DFT results

formula & symmetry & system & functional & remark & result \\
\hline
the reaction SiH3* → SiH2* + H* on Si-terminated TiSi(210) (axes b < c < a) & - & - & RPBE//rev-vdW-DF2 & not checked against measurements & reaction energy (each species adsorbed separately) 0.13 eV \\
reaction 8 Al(C2H5)3(g) + RuCl2(CO)3(g) → RuAl6(s) + 2 AlCl(g) + 12 C2H4(g) + 12 C2H6(g) + 3 CO(g) & - & - & ωB97M(2) with measured sublimation enthalpies and rev-vdW-DF2's formation energy of the solid & the same calculation in ωB97M-V missed its lab check & reaction enthalpy at 298 K 1.86 eV \\
Si$_{2}$Ti & Fddd, #70 & Cl diffusing interstitially, resting state: Cl_Si + kicked-out Si & PBEsol on rescaled r2SCAN geometries & not checked against measurements & migration barrier for diffusion in three dimensions (without zero-point energy) 1.39 eV; migration barrier for diffusion in three dimensions (with zero-point energy from r2SCAN) 1.38 eV \\
gas-phase dissociative ionization e⁻ + EtOH → C2H5⁺ + OH + 2 e⁻ & - & parent molecule: ethanol & PBE0-D3(BJ)//ωB97X-D3(BJ) & - & thermochemical threshold energy at 0 K 12.00 eV \\